First-principles data

formula; space group; case; functional; remark; result
SrCa3Pt; Pm-3m; Ag substituting for Pt, 25% Ag; rev-vdW-DF2; -; density of states N(E) averaged over approximately EF ± 0.4 eV 0.697 states/eV per atom
(001) Pt2Ag surface; P21/m, No. 11; slab thickness = 8.3 Å; DFT-HSE06; -; electron work function 4.5 eV
CaYRh4Sn2; P-6m2, No. 187; -; DFT-PBEsol; -; "single-crystal elastic constant C33 100.0 GPa; single-crystal elastic constant C44 35.49 GPa; Poisson's ratio (Voigt–Reuss–Hill average) 0.299; longitudinal wave velocity of the polycrystalline aggregate 4.181 km s⁻¹; transverse acoustic velocity vT in polycrystalline form 2.238 km s⁻¹; Debye temperature ΘD from the average sound velocity 278.0 K"
Pt5Cu2Ga; Pbam, No. 55; -; PET-OMAD-S (machine-learned potential); -; E_form -0.3 eV per atom
(10-11) ordered Ga0.4Al0.6 surface; R-3m, No. 166; slab thickness = 5.0 Å; DFT-PBEsol; doubtful; electron work function 4.1 eV
half-Heusler TiPtGe; F-43m, No. 216; -; HSEsol; -; "calculated largest energy gap near the Fermi level 1.632 eV; calculated ε(lowest unoccupied) − ε(highest occupied) 1.632 eV"
(10-11) Ti4C surface; R-3m, No. 166; slab thickness = 7.7 Å; DFT-HSE06; doubtful: it includes the strain energy of another functional's geometry; surface energy γ 2.3 J/m²
fergusonite YTaO4; C2/c, No. 15; Mo dopant on a Ta site, dopant: Mo, 25%; PBEsol+DMFT; -; "largest screened d-shell local moment in the paramagnetic phase 0.878 Bohr magnetons; largest instantaneous d-shell magnetic moment 1.637 Bohr magnetons"
La2MnRh4B4; C2/m, No. 12; -; MACE-MPA-0 (machine-learned potential); -; cell volume per atom 14 Å³ per atom
Ti7V3Si6; P-62m; Mo substituting for V, 1 in 6; DFT-PBEsol; doubtful; total magnetic moment per cell 2.165 Bohr magnetons
MnWO4; Cmcm, No. 63; neutral Mn vacancy, 36-atom supercell; DSH; "not the ground state; doubtful"; calculated largest energy gap near the Fermi level 1.818 eV
Y5Ge3C; P63/mcm, No. 193; Zn dopant on a Ge site, site fraction 1/12; DFT-HSE06; doubtful: it includes the strain energy of another functional's geometry; ΔE_sub 1.1 eV